At the r2SCAN level, YCu6Ga6 in Immm shows an Y-site Vzz of -2.37 ×10²¹ V/m² and an Y quadrupolar asymmetry parameter ηQ of 0.14.
According to r2SCAN, YbCoC2 in Amm2 has a Co-site Vzz of 7.93 ×10²¹ V/m², a Co quadrupolar asymmetry parameter ηQ of 0.68, a size of the Co NMR quadrupolar coupling CQ of 80.5 MHz, a highest ν_NQR(Co) of 16.4 MHz, a C-site Vzz of -2.82 ×10²¹ V/m² and a C quadrupolar asymmetry parameter ηQ of 0.96.
According to r2SCAN, CaOs2P2 in I4/mmm has a Ca-site Vzz of -2.01 ×10²¹ V/m², a Ca quadrupolar asymmetry parameter ηQ of 0.00, a size of the Ca NMR quadrupolar coupling CQ of 1.98 MHz, a highest ν_NQR(Ca) of 0.425 MHz, a P-site Vzz of 3.21 ×10²¹ V/m² and a P quadrupolar asymmetry parameter ηQ of 0.00.
At the r2SCAN+U level, Sr2Cu(BO3)2 in C2/m shows a Sr-site Vzz of 5.52 ×10²¹ V/m², a Sr quadrupolar asymmetry parameter ηQ of 0.02, a size of the Sr NMR quadrupolar coupling CQ of 40.7 MHz, a highest ν_NQR(Sr) of 6.78 MHz, a Cu-site Vzz of -8.54 ×10²¹ V/m² and a Cu quadrupolar asymmetry parameter ηQ of 0.19.